r2SCAN+U and HSE06 predicts that Ti₃Ni₃Te₂O₁₆ (#8) has a piezoelectric stress coefficient e33 maximized over crystal orientation of 0.75 C/m², a piezoelectric coefficient d33 maximized over crystal orientation of 5.8 pC/N, a maximum shear piezoelectric coefficient d of 9.9 pC/N, a magnitude of the hydrostatic piezoelectric coefficient dh of 3.1 pC/N, a maximum longitudinal piezoelectric voltage coefficient of 46.5 mV m/N and a highest thickness coupling coefficient k_t² of 2.3 %.
r2SCAN predicts that wurtzite GaP (#186) has a piezoelectric stress coefficient e33 maximized over crystal orientation of 0.21 C/m², a piezoelectric coefficient d33 maximized over crystal orientation of 1.1 pC/N, a maximum shear piezoelectric coefficient d of 1.2 pC/N, a magnitude of the hydrostatic piezoelectric coefficient dh of 0.5 pC/N, a maximum longitudinal piezoelectric voltage coefficient of 11.1 mV m/N and a highest thickness coupling coefficient k_t² of 0.2 %.
r2SCAN gives ScYBa₂O₅ (#36) a piezoelectric stress coefficient e33 maximized over crystal orientation of 0.95 C/m², a piezoelectric coefficient d33 maximized over crystal orientation of 26.9 pC/N, a maximum shear piezoelectric coefficient d of 27.7 pC/N, a magnitude of the hydrostatic piezoelectric coefficient dh of 17.8 pC/N, a maximum longitudinal piezoelectric voltage coefficient of 154 mV m/N and a highest thickness coupling coefficient k_t² of 8.5 %.
r2SCAN+rVV10 and r2SCAN gives In2Te3 (I41md) a piezoelectric stress coefficient e33 maximized over crystal orientation of 0.11 C/m², a piezoelectric coefficient d33 maximized over crystal orientation of 4.5 pC/N, a maximum shear piezoelectric coefficient d of 10.0 pC/N, a magnitude of the hydrostatic piezoelectric coefficient dh of 1.0 pC/N, a maximum longitudinal piezoelectric voltage coefficient of 62.3 mV m/N and a highest thickness coupling coefficient k_t² of 0.5 %.
r2SCAN predicts that ScBa₂O₃F (#107) has a piezoelectric stress coefficient e33 maximized over crystal orientation of 1.27 C/m², a piezoelectric coefficient d33 maximized over crystal orientation of 11.2 pC/N, a maximum shear piezoelectric coefficient d of 10.4 pC/N, a magnitude of the hydrostatic piezoelectric coefficient dh of 5.3 pC/N, a maximum longitudinal piezoelectric voltage coefficient of 90.7 mV m/N and a highest thickness coupling coefficient k_t² of 9.2 %.
r2SCAN predicts that chalcopyrite ZnGeAs₂ has a piezoelectric stress coefficient e33 maximized over crystal orientation of 0.14 C/m², a piezoelectric coefficient d33 maximized over crystal orientation of 1.2 pC/N, a maximum shear piezoelectric coefficient d of 3.1 pC/N, a magnitude of the hydrostatic piezoelectric coefficient dh of 0.0 pC/N, a maximum longitudinal piezoelectric voltage coefficient of 9.3 mV m/N and a highest thickness coupling coefficient k_t² of 0.1 %.
r2SCAN+rVV10 and r2SCAN predicts that ZnIn2Se2S2 (C2) has a piezoelectric stress coefficient e33 maximized over crystal orientation of 0.33 C/m², a piezoelectric coefficient d33 maximized over crystal orientation of 5.4 pC/N, a maximum shear piezoelectric coefficient d of 9.6 pC/N, a magnitude of the hydrostatic piezoelectric coefficient dh of 0.2 pC/N, a maximum longitudinal piezoelectric voltage coefficient of 61.9 mV m/N and a highest thickness coupling coefficient k_t² of 1.5 %.
r2SCAN gives triclinic bikitaite (LiAlSi₂O₆·H₂O) a piezoelectric stress coefficient e33 maximized over crystal orientation of 0.31 C/m², a piezoelectric coefficient d33 maximized over crystal orientation of 3.3 pC/N, a maximum shear piezoelectric coefficient d of 5.7 pC/N, a magnitude of the hydrostatic piezoelectric coefficient dh of 1.4 pC/N, a maximum longitudinal piezoelectric voltage coefficient of 73.4 mV m/N and a highest thickness coupling coefficient k_t² of 1.9 %.
r2SCAN gives monoclinic Ga₂Se₃ a piezoelectric stress coefficient e33 maximized over crystal orientation of 0.16 C/m², a piezoelectric coefficient d33 maximized over crystal orientation of 3.0 pC/N, a maximum shear piezoelectric coefficient d of 5.9 pC/N, a magnitude of the hydrostatic piezoelectric coefficient dh of 0.5 pC/N, a maximum longitudinal piezoelectric voltage coefficient of 33.5 mV m/N and a highest thickness coupling coefficient k_t² of 0.4 %.
r2SCAN gives CuCNH2S2 (P212121) a piezoelectric stress coefficient e33 maximized over crystal orientation of 0.06 C/m², a piezoelectric coefficient d33 maximized over crystal orientation of 2.3 pC/N, a maximum shear piezoelectric coefficient d of 9.4 pC/N, a magnitude of the hydrostatic piezoelectric coefficient dh of 0.0 pC/N, a maximum longitudinal piezoelectric voltage coefficient of 38.8 mV m/N and a highest thickness coupling coefficient k_t² of 0.1 %.
r2SCAN and HSE06 gives TaRuSrO₆ (#149) a piezoelectric stress coefficient e33 maximized over crystal orientation of 0.40 C/m², a piezoelectric coefficient d33 maximized over crystal orientation of 4.2 pC/N, a maximum shear piezoelectric coefficient d of 9.2 pC/N, a magnitude of the hydrostatic piezoelectric coefficient dh of 0.0 pC/N, a maximum longitudinal piezoelectric voltage coefficient of 19.2 mV m/N and a highest thickness coupling coefficient k_t² of 0.3 %.
r2SCAN and PBEsol+U gives SnCrPdO₆ (#102) a piezoelectric stress coefficient e33 maximized over crystal orientation of 0.45 C/m², a piezoelectric coefficient d33 maximized over crystal orientation of 2.4 pC/N, a maximum shear piezoelectric coefficient d of 6.2 pC/N, a magnitude of the hydrostatic piezoelectric coefficient dh of 0.2 pC/N, a maximum longitudinal piezoelectric voltage coefficient of 10.9 mV m/N and a highest thickness coupling coefficient k_t² of 0.3 %.
r2SCAN+U and HSE06 gives A-site-ordered spinel Cr₄InCuSe₈ a piezoelectric stress coefficient e33 maximized over crystal orientation of 0.10 C/m², a piezoelectric coefficient d33 maximized over crystal orientation of 1.2 pC/N, a maximum shear piezoelectric coefficient d of 2.1 pC/N, a magnitude of the hydrostatic piezoelectric coefficient dh of 0.0 pC/N, a maximum longitudinal piezoelectric voltage coefficient of 12.0 mV m/N and a highest thickness coupling coefficient k_t² of 0.1 %.
r2SCAN gives La3Ga5HfO14 (P321) a piezoelectric stress coefficient e33 maximized over crystal orientation of 0.24 C/m², a piezoelectric coefficient d33 maximized over crystal orientation of 2.5 pC/N, a maximum shear piezoelectric coefficient d of 5.7 pC/N, a magnitude of the hydrostatic piezoelectric coefficient dh of 0.0 pC/N, a maximum longitudinal piezoelectric voltage coefficient of 15.1 mV m/N and a highest thickness coupling coefficient k_t² of 0.2 %.
r2SCAN gives Ti₂Mg₃O₇ (#36) a piezoelectric stress coefficient e33 maximized over crystal orientation of 3.81 C/m², a piezoelectric coefficient d33 maximized over crystal orientation of 24.6 pC/N, a maximum shear piezoelectric coefficient d of 55.6 pC/N, a magnitude of the hydrostatic piezoelectric coefficient dh of 7.9 pC/N, a maximum longitudinal piezoelectric voltage coefficient of 46.5 mV m/N and a highest thickness coupling coefficient k_t² of 11.9 %.
r2SCAN+rVV10 and r2SCAN gives SnInAgSe₄ (#82) a piezoelectric stress coefficient e33 maximized over crystal orientation of 0.24 C/m², a piezoelectric coefficient d33 maximized over crystal orientation of 5.5 pC/N, a maximum shear piezoelectric coefficient d of 10.4 pC/N, a magnitude of the hydrostatic piezoelectric coefficient dh of 0.0 pC/N, a maximum longitudinal piezoelectric voltage coefficient of 55.9 mV m/N and a highest thickness coupling coefficient k_t² of 0.9 %.
r2SCAN predicts that ordered Cd₀.₅Zn₀.₅S (#8) has a piezoelectric stress coefficient e33 maximized over crystal orientation of 0.30 C/m², a piezoelectric coefficient d33 maximized over crystal orientation of 4.1 pC/N, a maximum shear piezoelectric coefficient d of 7.5 pC/N, a magnitude of the hydrostatic piezoelectric coefficient dh of 0.3 pC/N, a maximum longitudinal piezoelectric voltage coefficient of 51.1 mV m/N and a highest thickness coupling coefficient k_t² of 0.9 %.
r2SCAN gives orthorhombic MgSiN₂ (#33) a piezoelectric stress coefficient e33 maximized over crystal orientation of 1.43 C/m², a piezoelectric coefficient d33 maximized over crystal orientation of 5.9 pC/N, a maximum shear piezoelectric coefficient d of 8.1 pC/N, a magnitude of the hydrostatic piezoelectric coefficient dh of 0.6 pC/N, a maximum longitudinal piezoelectric voltage coefficient of 61.8 mV m/N and a highest thickness coupling coefficient k_t² of 6.8 %.
r2SCAN gives CsClO3 (R3m) a piezoelectric stress coefficient e33 maximized over crystal orientation of 0.14 C/m², a piezoelectric coefficient d33 maximized over crystal orientation of 6.3 pC/N, a maximum shear piezoelectric coefficient d of 11.3 pC/N, a magnitude of the hydrostatic piezoelectric coefficient dh of 5.2 pC/N, a maximum longitudinal piezoelectric voltage coefficient of 133 mV m/N and a highest thickness coupling coefficient k_t² of 1.5 %.
r2SCAN predicts that SnBaN₂ (#122) has a piezoelectric stress coefficient e33 maximized over crystal orientation of 0.97 C/m², a piezoelectric coefficient d33 maximized over crystal orientation of 23.6 pC/N, a maximum shear piezoelectric coefficient d of 105 pC/N, a magnitude of the hydrostatic piezoelectric coefficient dh of 0.0 pC/N, a maximum longitudinal piezoelectric voltage coefficient of 112 mV m/N and a highest thickness coupling coefficient k_t² of 4.2 %.
r2SCAN+rVV10 and r2SCAN gives GaIn₂Ag₃Se₆ (#5) a piezoelectric stress coefficient e33 maximized over crystal orientation of 0.30 C/m², a piezoelectric coefficient d33 maximized over crystal orientation of 9.1 pC/N, a maximum shear piezoelectric coefficient d of 20.5 pC/N, a magnitude of the hydrostatic piezoelectric coefficient dh of 0.0 pC/N, a maximum longitudinal piezoelectric voltage coefficient of 88.5 mV m/N and a highest thickness coupling coefficient k_t² of 1.1 %.
r2SCAN predicts that MgBi₄O₈ (#1) has a piezoelectric stress coefficient e33 maximized over crystal orientation of 2.76 C/m², a piezoelectric coefficient d33 maximized over crystal orientation of 64.5 pC/N, a maximum shear piezoelectric coefficient d of 139 pC/N, a magnitude of the hydrostatic piezoelectric coefficient dh of 10.8 pC/N, a maximum longitudinal piezoelectric voltage coefficient of 204 mV m/N and a highest thickness coupling coefficient k_t² of 25.5 %.
r2SCAN+rVV10 and r2SCAN predicts that As₂P (#8) has a piezoelectric stress coefficient e33 maximized over crystal orientation of 0.12 C/m², a piezoelectric coefficient d33 maximized over crystal orientation of 5.1 pC/N, a maximum shear piezoelectric coefficient d of 5.5 pC/N, a magnitude of the hydrostatic piezoelectric coefficient dh of 3.6 pC/N, a maximum longitudinal piezoelectric voltage coefficient of 54.0 mV m/N and a highest thickness coupling coefficient k_t² of 0.6 %.
r2SCAN+rVV10 and r2SCAN predicts that AlSr₂SbTe₅ (#36) has a piezoelectric stress coefficient e33 maximized over crystal orientation of 0.60 C/m², a magnitude of the hydrostatic piezoelectric coefficient dh of 6.7 pC/N and a highest thickness coupling coefficient k_t² of 1.1 %.